crystal	symmetry	case	theory	remark	result
amorphous oxide with a metal composition of In:Ga:Zn = 3:2:1	-	In atom (with a share of the trapped electrons; neighbours O at 2.27, 2.28, 2.51 and 2.64 Å; nearest metal In at 2.96 Å; 1.62 Å from the defect) at an O vacancy (charge 0; the missing O was bonded to 2 In and 1 Zn; nearest metals In at 1.6 Å, In at 2.3 Å, Ga at 2.8 Å, Zn at 2.9 Å and Ga at 3.4 Å)	HSE06 ΔSCF on r2SCAN geometries	not checked against measurements; a learned potential made the glass	In 3d BE shift vs. mean In BE of the defect-free film 0.20 eV
CH$_{2}$C(O)CHCC* dissociation into CH$_{2}$CCHCC* + O* on ScSi(010) (Sc/Si termination, c < a < b setting)	-	-	rev-vdW-DF2	this method missed its lab check	activation energy (E$_{a}$) relative to the adsorbed reactant state 1.35 eV
amorphous oxide with a metal composition of In:Ga:Zn = 1:3:6	-	O atom (bonded to 1 In and 3 Zn; 3.08 Å from the defect) at an O vacancy holding one H (charge +1; as H on metal; the missing O was bonded to 1 Ga and 3 Zn; nearest metals Zn at 1.7 Å, Zn at 1.9 Å, Zn at 2.2 Å, Ga at 2.9 Å and Zn at 2.9 Å)	HSE06 on r2SCAN geometries	such values missed their lab check; a learned potential made the glass	nuclear quadrupole coupling constant C_Q of ¹⁷O 2.23 MHz
In$_{2}$Li$_{3}$	No. 166	geometry optimized at the r²SCAN level	LAK	-	product of bulk resistivity and electron mean free path for current along a, with constant mean free path 15.6 ×10⁻¹⁶ Ω m²; ρ₀λ product along c (constant mean free path approximation) 21.7 ×10⁻¹⁶ Ω m²; ρ·λ (constant-MFP model, with ρ taken as 3/Tr σ) 17.2 ×10⁻¹⁶ Ω m²
gaseous BCl3(NCMe)	-	NCMe: acetonitrile	PBE0-D3(BJ)	-	permanent electric dipole moment 9.49 D; HOMO eigenvalue -7.71 eV; calculated ΔE$_{HOMO}$-LUMO 6.25 eV; E$_{ZPE}$ 145.6 kJ mol⁻¹; S°(298 K) 383 J/(mol K); harmonic ν̃ of the most intense IR band 794 1/cm
porous carbon-doped oxide (SiCOH) with a methyl-to-silicon ratio of 2:3 (Si$_{27}$C$_{18}$O$_{45}$H$_{54}$ supercell)	-	reaction Si-O + HBr → Si-Br + H-O of one molecule with one Si-O bond, a single typical 1.62 Å bond between the attacked Si (bound to 4 O) and the leaving O (bound to 2 Si, bond angle 141°)	r2SCAN+rVV10	barely checked against measurements; the glass is a bond-switching model; probably about 0.2 eV too low, to judge by coupled cluster on molecules	reaction barrier measured from the free molecule and the empty glass 1.18 eV; energy barrier relative to the most stable pre-reaction complex at the bond 1.52 eV
hydroxylated anatase TiO2(001), with 4.7 terminal OH per nm²	-	reaction O-H* + MoO2Cl2 → O-MoO2Cl* + HCl (first ligand exchange), 1.28 nm² cell	transition-state theory on RPBE//r2SCAN+rVV10	r2SCAN+rVV10 missed its lab check on barriers; the products lie above the transition state	log10 of the gas-surface reaction rate in s⁻¹ per free site at a reactant gas pressure of 1 Torr and 100 °C -9.8; log10 of the gas-surface reaction rate in s⁻¹ per free site at a reactant gas pressure of 1 Torr and 200 °C -7.9; log10 of the gas-surface reaction rate in s⁻¹ per free site at a reactant gas pressure of 1 Torr and 300 °C -6.6; log10 of the gas-surface reaction rate in s⁻¹ per free site at a reactant gas pressure of 1 Torr and 400 °C -5.7
diamond cubic Si	No. 227	interstitial scandium, charge +1, spin 1, about C3v symmetry, nucleus: Si with 4 Si at 2.34 to 2.45 Å and 1 Sc at 2.82 Å, 2.82 Å from the atom with the most spin, mean of 3 alike	HSE06 hybrid DFT	the ground state is unsure	net unpaired spin inside the atomic Voronoi polyhedron 0.105 electrons; atomic s spin population ρ$_{s}$ (PAW sphere) 0.001 electrons; l = 1 component of the spin population in the atom's PAW sphere 0.029 electrons; N$_{d}$↑ − N$_{d}$↓ in the atom's PAW sphere 0.002 electrons
alpha-Al$_{2}$O$_{3}$	-	aluminum self-interstitial, charge -2, spin 1/2, about C3 symmetry, nucleus: Al with 3 O at 1.81 Å and 1 Al at 2.25 Å, 4.67 Å from the atom with the most spin	HSE06 hybrid DFT	the state is in doubt	e²qQ/h of ²⁷Al -10.1 MHz; η 0.00; net unpaired spin inside the atomic Voronoi polyhedron 0.006 electrons; atomic s spin population ρ$_{s}$ (PAW sphere) 0.002 electrons; l = 1 component of the spin population in the atom's PAW sphere 0.002 electrons
W at the coincidence interface of Ru(0001) with TiN(001)	-	one solute atom per 1.01 nm², matched at 16:11 surface cells, rotated by 4.3°, TiN strained by 3.1% and -0.2%	GGA-PBEsol	the same calculation in r2SCAN missed its lab check; an idealized interface, with no sites tried inside the TiN	solute-induced change in the work of separation per solute atom in the Rice-Wang model, solute on the TiN side after fracture (negative = embrittling) 5.86 eV
zinc-blende SiGe	-	interstitial iron, an ordered alloy, charge +1, spin 3/2, about C3v symmetry, nucleus: Ge with 4 Si at 2.38 to 2.40 Å, 4.89 Å from the atom with the most spin	PBEsol on HSE06 geometries	the isotropic part lacks core polarization	isotropic ⁷³Ge hyperfine constant 0.66 MHz; ⁷³Ge axial hyperfine parameter b (defined by A∥ = a + 2b) -0.64 MHz
gas-phase reaction InI3 + HF → InFI2 + HI	-	-	CCSD(T)//ωB97M-V	not checked against measurements; the saddle lies below the separated products; the barrier from the reactants' complex may be much higher	one-step enthalpic barrier at 298 K, measured from the isolated reactants 52.8 kJ mol⁻¹
amorphous oxide with a metal composition of In:Ga:Zn = 2:1:1	-	O atom (bonded to 2 In and 1 Zn; to 2 In, 1 Ga and 1 Zn without the defect; 2.89 Å from the defect) at interstitial H (charge -1; as H on metal; nearest metals Zn at 1.6 Å, In at 2.1 Å, Ga at 2.7 Å, Zn at 2.8 Å and In at 3.2 Å)	LAK on r2SCAN geometries	such values missed their lab check; a learned potential made the glass; usually not the lowest form at this charge	nuclear quadrupole coupling constant C_Q of ¹⁷O 2.39 MHz
clean NiAl(110) surface	-	Ti atom (bonded to 4 Cl, and to Ni of the surface) of intact adsorbed TiCl4, adsorbed at an areal density of 1.08/nm²	RPBE ΔSCF on r2SCAN+rVV10 geometries	its lab check passed, but had no case like this; its calibration, in a metal, may not carry over; less sure for a transition metal in a compound	Ti 2p3/2 core-electron binding energy (CEBE) from E$_{F}$ on a scale anchored to one measured line 455.01 eV
manganese substituting for copper at the metastable Σ5 (310)[001] symmetric tilt GB in θ-CuAl$_{2}$	-	A = 0.91 nm² per solute	r2SCAN meta-GGA	not checked against measurements	E$_{seg}$ at the most stable segregation site, relative to a substitutional site in bulk CuAl$_{2}$ (negative if bound) -0.17 eV
freestanding (001)-oriented monoclinic HfO$_{2}$ (P21/c) thin film with a thickness of 6 cation layers	-	2×1 cell, bare, doped with 2 La for Hf and 1 O vacancy per 53 Å² cell, dopants in the outermost cation layer	r2SCAN+rVV10	this method missed its lab check; includes a lasting rearrangement of the host; the doped film is only metastable with the dopants in the middle	ΔE$_{seg}$ referenced to the film's central layers (negative if exothermic) -2.010 eV per La